| crystal | theory | remark | thermodynamic threshold (T = 0 K) [eV] |
|---|---|---|---|
| SiH(OH)⁻ formation through loss of neutral OH in DEA to gaseous SiH(OH)₂ | CCSD(T)//ωB97X-D3(BJ) | not checked against measurements | 3.62 |
| gas-phase dissociative electron attachment e⁻ + Mg(NMe2)2 → Mg(NMe2) + NMe2⁻ | r2SCAN-D4//ωB97X-D3(BJ) | not checked against measurements | 2.14 |
| the gas-phase dissociative electron attachment e⁻ + SF3Br → SF2Br + F⁻ | CCSD(T)//ωB97X-D3(BJ) | not checked against measurements | 0.38 |
| the gas-phase dissociative ionization e⁻ + HfF2Cl → HfFCl + F⁺ + 2 e⁻ | r2SCAN-D4//ωB97X-D3(BJ) | not checked against measurements | 24.55 |
| gas-phase dissociative ionization e⁻ + GeMe3(SMe) → GeMe2(SMe)⁺ + CH3 + 2 e⁻ | PBE0-D3(BJ)//ωB97X-D3(BJ) | not checked against measurements | 9.38 |
| gas-phase dissociative electron attachment e⁻ + Mo(O)MeCl → MoOCl⁻ + CH3 | CCSD(T)//ωB97X-D3(BJ) | not checked against measurements; some of this molecule's thresholds have a large triples correction; a ground state's spin is unsure | 1.25 |
| the gas-phase ion-pair formation e⁻ + AlF2Br → AlF2⁺ + Br⁻ + e⁻ | PBE0-D3(BJ)//ωB97X-D3(BJ) | not checked against measurements | 9.71 |
| the gas-phase ion-pair formation e⁻ + IrH2Cl2 → IrH2Cl⁺ + Cl⁻ + e⁻ | r2SCAN-D4//ωB97X-D3(BJ) | not checked against measurements | 9.07 |